Crystal & Symmetry & System & Theory & Remark & Result \\
\hline
Ti₈SrBa₇O₂₄ & I4mm & - & the study of doping limits (r2SCAN, against HSE06's band edges) & - & n-type Fermi-level pinning position below the conduction band edge -0.93 eV; p-type pinning energy relative to the VBM 0.95 eV \\
(001)-oriented Sb₄Se₃S₃ surface & P2₁/m & - & r2SCAN+rVV10 & - & surface energy σ 0.2 J/m2 \\
ZrCoGe & Pnma & - & DFT (r2SCAN) & - & volume increase of the magnetic state relative to the nonmagnetic state 1.73 %; magnetic deformation Σ_M 0.98 % \\
Y16Al15MoO48 & P-1 & - & r2SCAN0 & - & formation energy per atom -3.7 eV atom⁻¹ \\
ZnMg₈N₆ & C2/m & - & DFT (r2SCAN) & - & ρ 3.32 g cm⁻³; E_compound − E_competing phases 137 meV/atom; E_coh per atom 3.63 eV atom⁻¹ \\
AlCuHf & Amm2 & - & DFT (r2SCAN) & - & maximum on-site magnetic moment 0.52 μB; saturation magnetisation μ_0M_s 0.22 T; magnitude of the spin polarisation P at the Fermi energy 1 %; lowest energy among non-FM spin configurations, referenced to FM 12 meV per magnetic atom \\
In₄Te₃ & Pnnm & - & hybrid DFT (HSE06) & - & net magnetic moment μ 0.0 μB per atom \\
SnRhHf & P-62c & - & DFT (r2SCAN) & - & ρ 11.90 g cm⁻³; E_compound − E_competing phases -27 meV/atom; E_coh per atom 5.80 eV atom⁻¹; density of states at the Fermi energy 0.38 per eV per atom \\
Tc₂MoTi & Fm-3m & - & DFT (r2SCAN) & - & volume per atom 15 Å³/atom \\
Bi₄As₂Se₃ & P-3m1 & Ca substituting for Bi & a hydrogen-like model (on r2SCAN+rVV10's band mass) & a hydrogen-like estimate & acceptor ionization energy 0.00 eV; ionisation energy of the defect's deepest level with respect to the closer band edge 0.00 eV \\
BiIn2Te3 & Immm & (010) surface & DFT (r2SCAN) & - & surface energy σ 0.2 J/m2 \\
PbIr2O6 & P-31m & - & DFT (r2SCAN) & - & incompressibility 95 GPa \\